VO$_2$ (space group Pmc2$_1$, No. 26) by DFT-PBE (remark: not the ground state) → longest V bond length in the first coordination shell 2.048 Å
VNbO$_4$ (space group Cmmm, No. 65), +2% (010) biaxial strain by DFT-PBEsol → longest V bond length in the first coordination shell 2.003 Å, strain along the (010) plane normal -0.918 %
Ta$_2$W$_3$VC$_6$ (space group Cm, No. 8), -3% (010) biaxial strain by DFT (r2SCAN) → longest V bond length in the first coordination shell 2.186 Å, strain along the (010) plane normal 1.203 %
Pb$_2$TiVS$_6$ (space group Pmm2, No. 25), -0.8% (001) biaxial strain by DFT (LDA) → longest V bond length in the first coordination shell 2.058 Å, strain along the (001) plane normal 2.706 %
VTaO$_4$ (space group Cmmm, No. 65), +0.5% (100) biaxial strain by DFT-PBE → longest V bond length in the first coordination shell 2.070 Å, strain along the (100) plane normal -0.183 %
TaNbV2N4 (space group Pm), +1.5% uniaxial strain along [100] by DFT-PBE → longest V bond length in the first coordination shell 2.268 Å, mean transverse normal strain -0.328 %
HfVO$_4$ (space group Pc, No. 7), +1% (001) biaxial strain by DFT-PBEsol → longest V bond length in the first coordination shell 2.259 Å, strain along the (001) plane normal -0.839 %
Ba$_2$FeVO$_6$ (space group Pmm2, No. 25), -1.6% axial strain in the [100] direction by DFT-PBEsol → longest V bond length in the first coordination shell 1.921 Å, mean transverse normal strain 0.698 %